First-principles data

## HfSn4SSe9, Al substituting for Sn (site 2 of 4) in a sheet, 12.5% Al
MGGAC results
remark: doubtful
net spin moment of the cell: 0.333 μB
largest spin moment on one atom: 0.060 μB

## MgNi2Sb (Fm-3m), (110) surface, 8.6 Å film
r2SCAN meta-GGA results
remark: doubtful
density of states within about 0.2 eV of the Fermi level: 0.495 states/eV per atom